* LiSnBr3 [P21/m], (010) surface, 6.5 Å film: DFT-HSE06 calculated band gap 3.1 eV
* Y4Co4InGa [P4/m]: DFT-HSE06 (remark: doubtful: it relaxed to a cell whose proportions differ from the given one's by over 8%) bulk modulus 64 GPa
* Y8CuTe4Se3 [R-3m, #166], neutral Y vacancy (V_Y) (next to 1 Cu, 2 Se and 3 Te), supercell size: 32 atoms, reference: pure elements: DFT-PBEsol formation energy 1.9 eV
* ZrNiCuZn [F-43m, #216], Ni-site Pt (Pt_Ni), 1/8 substitution: DFT-r2SCAN lattice constant a 6.138 Å, mean distance from the doped site to its 8 nearest neighbours 2.721 Å, change in volume per atom 1.353 %
* Na3CrO4(100) slab [I-42m, #121], t_film = 12.5 Å: DFT-HSE06 magnetic moment 0.1 μB per atom
* ordered Mg0.5Cd0.5Se [P-4m2, #115], Se-site Bi (Bi_Se), 1/16 substitution: DD-RSH-CAM (remark: doubtful) calculated widest gap near the Fermi level 1.398 eV
* CuIn4 [P4/nbm, #125]: MACE-MPA-0 (machine-learned potential) lowest optical phonon at the zone centre (negative if imaginary) 39.51 cm⁻¹
* SrBiAs [Cmcm, #63]: DFT-HSE06 (remark: doubtful) density of states within about 0.4 eV of the Fermi level 0.294 states/eV per atom
* InGa2Al3Sb2P4 [P1, #1]: vdW-DF2 (remark: doubtful: it includes the strain energy of another functional's geometry) energy of mixing from InGa2Al3Sb6 and InGa2Al3P6 in the R3 structure 48.34 meV/atom
* KHgTlTe [F-43m], (110) surface, 11.3 Å film: DFT-PBEsol (remark: doubtful: the cells may differ in a second way, such as a distortion that only some of them made, so their differences needn't come from the stated change) surface energy 0.2 J/m²
* ordered LiSn0.5Ge0.5S2 [Cm, #8], Sn-site Bi (Bi_Sn), 1/4 substitution: SevenNet-l3i5 (machine-learned potential) substitution energy 0.5 eV
* NbCuAl [I4mm, #107]: optB88-vdW density of states within about 0.4 eV of the Fermi level 0.407 states/eV per atom